BaMn(PO4)2 in P-3 by r²SCAN+U → average atomic basin volume of barium from Bader analysis 24.0 Å³, average atomic basin volume of manganese from Bader analysis 6.5 Å³, average atomic basin volume of phosphorus from Bader analysis 2.8 Å³, average atomic basin volume of oxygen from Bader analysis 14.5 Å³
AcMgZn2In in I-4m2 by r²SCAN → average atomic basin volume of actinium from Bader analysis 28.2 Å³, average atomic basin volume of magnesium from Bader analysis 8.3 Å³, average atomic basin volume of zinc from Bader analysis 25.9 Å³, average atomic basin volume of indium from Bader analysis 30.3 Å³
Ni6Pt5Cu in Immm by r²SCAN → average atomic basin volume of nickel from Bader analysis 10.1 Å³, average atomic basin volume of platinum from Bader analysis 16.4 Å³, average atomic basin volume of copper from Bader analysis 10.6 Å³
SrAg2 in P6/mmm by r²SCAN → average atomic basin volume of strontium from Bader analysis 20.6 Å³, average atomic basin volume of silver from Bader analysis 29.6 Å³
CuAuZn3 in Cmcm by r²SCAN → average atomic basin volume of copper from Bader analysis 12.4 Å³, average atomic basin volume of gold from Bader analysis 19.9 Å³, average atomic basin volume of zinc from Bader analysis 12.7 Å³
MnScWO6 in P42nm by r²SCAN+U → average atomic basin volume of manganese from Bader analysis 7.8 Å³, average atomic basin volume of scandium from Bader analysis 8.3 Å³, average atomic basin volume of tungsten from Bader analysis 8.6 Å³, average atomic basin volume of oxygen from Bader analysis 12.8 Å³
La2Ga2Sn in P4/mbm by r²SCAN → average atomic basin volume of lanthanum from Bader analysis 24.7 Å³, average atomic basin volume of gallium from Bader analysis 24.6 Å³, average atomic basin volume of tin from Bader analysis 33.5 Å³
La2Te3 in R-3c by r²SCAN+rVV10 → average atomic basin volume of lanthanum from Bader analysis 24.3 Å³, average atomic basin volume of tellurium from Bader analysis 51.8 Å³
CsMo3Br3Cl4 in P-31c by r²SCAN+U+rVV10 → average atomic basin volume of cesium from Bader analysis 39.2 Å³, average atomic basin volume of molybdenum from Bader analysis 13.3 Å³, average atomic basin volume of bromine from Bader analysis 39.4 Å³, average atomic basin volume of chlorine from Bader analysis 27.0 Å³
Ni4GaGe3 in Cm by r²SCAN → average atomic basin volume of nickel from Bader analysis 11.7 Å³, average atomic basin volume of gallium from Bader analysis 13.0 Å³, average atomic basin volume of germanium from Bader analysis 15.3 Å³
Ca3GeN3 in R-3 by r²SCAN → average atomic basin volume of calcium from Bader analysis 13.6 Å³, average atomic basin volume of germanium from Bader analysis 12.7 Å³, average atomic basin volume of nitrogen from Bader analysis 19.8 Å³
Y2PtCu in Pmn21 by r²SCAN → average atomic basin volume of yttrium from Bader analysis 16.4 Å³, average atomic basin volume of platinum from Bader analysis 31.8 Å³, average atomic basin volume of copper from Bader analysis 22.7 Å³
Au4ZnIn2Sn3 in P3m1 by r²SCAN → average atomic basin volume of gold from Bader analysis 24.9 Å³, average atomic basin volume of zinc from Bader analysis 16.3 Å³, average atomic basin volume of indium from Bader analysis 20.9 Å³, average atomic basin volume of tin from Bader analysis 22.9 Å³
GaZrSe in I4/mmm by r²SCAN → average atomic basin volume of gallium from Bader analysis 19.3 Å³, average atomic basin volume of zirconium from Bader analysis 14.3 Å³, average atomic basin volume of selenium from Bader analysis 24.0 Å³
PtAu2Zn3 in P4/mmm by r²SCAN → average atomic basin volume of platinum from Bader analysis 18.8 Å³, average atomic basin volume of gold from Bader analysis 19.5 Å³, average atomic basin volume of zinc from Bader analysis 11.0 Å³
Ca2Pt4InAl3 in P-4m2 by r²SCAN → average atomic basin volume of calcium from Bader analysis 13.8 Å³, average atomic basin volume of platinum from Bader analysis 31.6 Å³, average atomic basin volume of indium from Bader analysis 19.0 Å³, average atomic basin volume of aluminum from Bader analysis 7.6 Å³